Computed values

At the r2SCAN+rVV10 level, S1 Si1 (space group Cmc2$_1$) shows a first moment of the normalized silicon partial phonon density of states of 364 cm⁻¹ and a first moment of the normalized sulfur partial phonon density of states of 246 cm⁻¹.
According to r2SCAN meta-GGA, La1 O6 Y3 (space group C2) has a first moment of the normalized lanthanum partial phonon density of states of 151 cm⁻¹, a first moment of the normalized yttrium partial phonon density of states of 192 cm⁻¹ and a first moment of the normalized oxygen partial phonon density of states of 381 cm⁻¹.
According to r2SCAN+U, Co3 Cu1 Mg2 O8 (space group R3m) has an average phonon frequency of 424 cm⁻¹, a Debye temperature from the first moment of the phonon density of states of 813 K, a largest phonon band gap of 12 cm⁻¹, a ZPVE of 78.8 meV atom⁻¹ and a c$_v$ at 298 K of 0.589 J/g·K.
At the r2SCAN meta-GGA level, KLi3B4O8 (space group R-3) shows a first moment of the normalized potassium partial phonon density of states of 139 cm⁻¹, a first moment of the normalized lithium partial phonon density of states of 393 cm⁻¹, a first moment of the normalized boron partial phonon density of states of 889 cm⁻¹ and a first moment of the normalized oxygen partial phonon density of states of 553 cm⁻¹.